DFT results

Ta4N5 (I4/m) was studied in GGA-PBEsol, where its density of states within about 0.4 eV of the Fermi level equals 0.192 states/eV per atom.

Within DFT-LDA, hexagonal pentatitanium trisilicide is found to have a density of states within about 0.4 eV of the Fermi level of 0.726 states/eV per atom.

A neutral vacancy on the ruthenium sublattice (VRu) in intermetallic TaRuCoZn (F-43m) (32-atom host supercell) was studied in HISS, where its density of states within about 0.4 eV of the Fermi level equals 0.214 states/eV per atom.

Within GGA-PBEsol, neutral yttrium on the platinum site (YPt) (5-fold site) in intermetallic Y2TiPt3Al4 (P-4m2) (30-atom host supercell) is found to have a density of states within about 0.4 eV of the Fermi level of 0.622 states/eV per atom.

A nitrogen-on-carbon substitution (N(C)) (next to 3 Nb and 3 Ta) in vanadium niobium tantalum carbide VNb2TaC4 (R-3m) (1 out of 16) was studied in HSE06 hybrid DFT, where its density of states within about 0.4 eV of the Fermi level equals 0.296 states/eV per atom.

Within r2SCAN+SOC, a neutral vacancy on the zinc sublattice (v(Zn)) in intermetallic VRu2Zn (Fm-3m) (32-atom host supercell) is found to have a density of states within about 0.4 eV of the Fermi level of 0.889 states/eV per atom.

A mercury-on-gold substitution (HgAu) in intermetallic Au2Ag7Sn3 (Amm2) (1 out of 6) was studied in HISS (remark: doubtful), where its density of states within about 0.4 eV of the Fermi level equals 0.267 states/eV per atom.

Within HSE06 hybrid DFT, intermetallic AuInSn (P42/mmc) is found to have a density of states within about 0.4 eV of the Fermi level of 0.316 states/eV per atom.

A neutral vacancy on the aluminum sublattice (VAl) in intermetallic CrIrAl2 (Fm-3m) (32-atom host supercell) was studied in TM, where its density of states within about 0.4 eV of the Fermi level equals 0.260 states/eV per atom, its spin polarisation near the Fermi level equals -19.42 %, its net spin moment of the cell equals 24.36 μB and its largest spin moment on one atom equals 2.991 μB.

intermetallic WMo5Ir4Pt2 (Pmm2) was studied in HSE12s, where its density of states within about 0.4 eV of the Fermi level equals 0.517 states/eV per atom.

the hafnium nickel silicide HfNi2Si2 (I4/mmm) was studied in HSE06 hybrid DFT, where its density of states within about 0.4 eV of the Fermi level equals 0.368 states/eV per atom.

A neutral vacancy on the gallium sublattice (VGa) (8-fold site) in intermetallic BaIn4Ga3 (P4/mmm) (32-atom host supercell) was studied in r2SCAN+D4+SOC, where its density of states within about 0.4 eV of the Fermi level equals 0.304 states/eV per atom.

Ti6ZnTe2 (P-62m) was studied in GGA-PBEsol, where its density of states within about 0.4 eV of the Fermi level equals 0.876 states/eV per atom.

Within optB88-vdW, a phosphorus-on-sulfur substitution (PS) (site 6 of 6) in Nb1 S3 Se1 Sn1 (P3m1) (1 out of 18) is found to have a density of states within about 0.4 eV of the Fermi level of 0.351 states/eV per atom.

Within r2SCAN meta-GGA, the yttrium cobalt silicide YCo2Si2 (I4/mmm) is found to have a density of states within about 0.4 eV of the Fermi level of 0.535 states/eV per atom.

A zirconium-on-scandium substitution (ZrSc) in scandium digermanide (ScGe2) (C2/c) (1 out of 10) was studied in GGA-PBEsol, where its density of states within about 0.4 eV of the Fermi level equals 0.376 states/eV per atom.

A neutral nitrogen self-interstitial (N(i)) in barium calcium iridium nitride BaCaIr2N2 (P-4m2) (24-atom host supercell) was studied in r2SCAN meta-GGA (remark: doubtful), where its density of states within about 0.4 eV of the Fermi level equals 0.301 states/eV per atom.

A neutral Nb vacancy (site 4 of 5) in TaNb14Rh (P4/mmm) (32-atom cell) was studied in r2SCAN meta-GGA, where its density of states within about 0.4 eV of the Fermi level equals 1.004 states/eV per atom.

Within r2SCAN+SOC, intermetallic Nb2WMo4 (Fmm2) is found to have a density of states within about 0.4 eV of the Fermi level of 0.544 states/eV per atom.

A neutral vacancy on the nickel sublattice (VNi) in intermetallic Fe3PtNi4 (Pmmm) (32-atom host supercell) was studied in r2SCAN meta-GGA, where its density of states within about 0.4 eV of the Fermi level equals 0.716 states/eV per atom, its spin polarisation near the Fermi level equals -57.88 %, its net spin moment of the cell equals 48.23 μB and its largest spin moment on one atom equals 3.236 μB.

Fe4CoNi3 (I4/mmm) was studied in GGA-PBEsol, where its density of states within about 0.4 eV of the Fermi level equals 1.063 states/eV per atom, its spin polarisation near the Fermi level equals -15.82 % and its largest spin moment on one atom equals 2.528 μB.

Sr7Bi3O2 (I4/mmm) was studied in HSE12, where its density of states within about 0.4 eV of the Fermi level equals 0.366 states/eV per atom.

A neutral vacancy on the calcium sublattice (VCa) in calcium yttrium zirconium arsenide CaY2ZrAs4 (P2/m) (32-atom host supercell) was studied in SOGGA, where its density of states within about 0.4 eV of the Fermi level equals 0.313 states/eV per atom.

A neutral vacancy on the magnesium sublattice (VMg) (14-fold site) in intermetallic Mg8LaAg4 (I4/mmm) (52-atom host supercell) was studied in GGA-PBEsol, where its density of states within about 0.4 eV of the Fermi level equals 0.525 states/eV per atom.

the strontium copper nickel antimonide Sr2CuNi3Sb4 (C222) was studied in r2SCAN meta-GGA, where its density of states within about 0.4 eV of the Fermi level equals 0.486 states/eV per atom.

A magnesium-on-silver substitution (MgAg) in intermetallic Au6Ag2Zn3 (C2/m) (1 out of 6) was studied in r2SCAN+SOC, where its density of states within about 0.4 eV of the Fermi level equals 0.256 states/eV per atom.

Within HSE06 hybrid DFT, C5 Si1 Ta4 Zr2 (Pm) is found to have a density of states within about 0.4 eV of the Fermi level of 0.238 states/eV per atom.

TaNbC2 (R3m) was studied in vdW-DF3-opt2, where its density of states within about 0.4 eV of the Fermi level equals 0.350 states/eV per atom.

intermetallic MoPt6Ni5 (Cmmm) was studied in HSE06 hybrid DFT, where its density of states within about 0.4 eV of the Fermi level equals 0.428 states/eV per atom, its spin polarisation near the Fermi level equals -14.80 % and its largest spin moment on one atom equals 1.054 μB.

C3 Hf1 N3 Ti5 (P4mm) was studied in WC, where its density of states within about 0.4 eV of the Fermi level equals 0.325 states/eV per atom.

A neutral N interstitial in TiPt6Ga (P4/mmm) (32-atom cell) was studied in HSEsol, where its density of states within about 0.4 eV of the Fermi level equals 0.365 states/eV per atom.

Within r2SCAN meta-GGA, V4AgTe8 (I-4m2) is found to have a density of states within about 0.4 eV of the Fermi level of 0.485 states/eV per atom, a spin polarisation near the Fermi level of 35.50 % and a largest spin moment on one atom of 1.935 μB.